First-principles data

Formula, Symmetry, System, Functional, Remark, "Defect concentration giving ΔκL/κL,0 = −10% at room temperature [per cm³]", "Defect concentration giving ΔκL/κL,0 = −50% at room temperature [per cm³]"
4H-SiC, P63mc, "Sn on C's site, 4H polytype, hexagonal (h) C site, neutral, averaged over directions", HSE06 (partly with r2SCAN force constants) + T-matrix and Boltzmann transport, "the same calculation in r2SCAN missed its lab check; from a small supercell, whose images affect the defect strongly", 9.9e+17, 3.1e+19